DFT results

| compound | symmetry | method | remark | E_f [eV/atom] | lab value |
|---|---|---|---|---|---|
| Cd2SnGeP4 | I-4 | HSE | - | -0.16 | - |
| ZrTaAg | P4/nmm, No. 129 | AM05 | - | -0.07 | - |
| Mn2Fe2Ni | I4mm, No. 107 | LDA | doubtful: it includes the strain energy of another functional's geometry | 0.51 | - |
| La2PtZnSi2 | P-6m2, No. 187 | AM05 | doubtful: it includes the strain energy of another functional's geometry | -0.88 | - |
| ZrOsGe | P-62m, No. 189 | HSE | - | -0.75 | - |
| Mg2ZnHg3Se3Te3 | Cm | WC | doubtful: it includes the strain energy of another functional's geometry | -0.51 | - |
| chalcopyrite-type ZnSnSb2 | - | GGA-PBEsol | - | -0.02 | - |
| LuAlTa2O8 | Cmmm | GGA-PBEsol | - | -3.06 | - |
| In2PtAg | P4/mmm, No. 123 | PET-MAD-S 1.6 (machine-learned potential) | doubtful: it relaxed to a cell whose proportions differ from the given one's by over 8% | -0.24 | - |
| MgGeSe2 | P-3m1, No. 164 | r²SCAN | - | -0.73 | - |
| RuCoNiAl3 | P4mm, No. 99 | r²SCAN | - | -0.66 | - |
| Hf2PtPd | Cmmm | SCAN | doubtful: it includes the strain energy of another functional's geometry | -0.97 | - |
| BaAg2SeTe | P3m1, No. 156 | HSE | - | -0.99 | - |
| WVTiC3 | P-6 | RPA@PBEsol | doubtful: it includes the strain energy of another functional's geometry | -0.10 | - |
| Au7Rh | Fm-3m, No. 225 | HSE | doubtful: it includes the strain energy of another functional's geometry | 0.08 | - |
| AlIn3O4Cl4 | Fmm2 | r2SCAN+D4 | doubtful: it includes the strain energy of another functional's geometry | -1.93 | - |
| Cs2MgI4 | I4/mmm, No. 139 | r2SCAN+D3(BJ)-ATM | - | -1.76 | - |
| Zn2Sn2PAs3 | C2 | HSE | - | -0.27 | - |
| PbC2N2S2 | C2/c | PET-OMAD-S (machine-learned potential) | - | 0.11 | formation enthalpy 27.5 kcal/mol (298 K) |
| ordered In0.5Ga0.5Al2N2P | Cm, No. 8 | MS1 | doubtful: it includes the strain energy of another functional's geometry | -0.54 | - |
| ordered SnS1.25Te0.75 | P3m1, No. 156 | PET-OMat-S (machine-learned potential) | doubtful: it includes the strain energy of another functional's geometry | -0.21 | - |
| NaBeP | P-6m2 | HSE | - | -0.52 | - |
| Hg7Se4Te3 | R3m | GGA-PBEsol | - | -0.09 | - |
| AgCuHgGeTe4 | I-4, No. 82 | rev-vdW-DF2 | doubtful: it includes the strain energy of another functional's geometry | -0.05 | - |
| PdAlSn | F-43m | r2SCAN+D3(BJ)-ATM | - | -0.50 | - |
| Cd5HgSe2Te4 | C2, No. 5 | GGA-PBEsol | - | -0.38 | - |
| MgP2O6 | C2/m, No. 12 | r²SCAN | - | -2.34 | - |
| ScNi2Ga2 | I4/mmm, No. 139 | LDA | doubtful: it includes the strain energy of another functional's geometry | -0.53 | - |
| TiRuGe | P-62m, No. 189 | GGA-PBEsol | - | -0.67 | - |
| Ba2SrZn | P4/mmm, No. 123 | optB88-vdW | doubtful: it includes the strain energy of another functional's geometry | -0.03 | - |
| Mn2AlGe | I4mm | RPA@r2SCAN | - | -0.18 | - |
| Ag2GeTe2Se | Cmc21, No. 36 | GGA-PBEsol | - | -0.05 | - |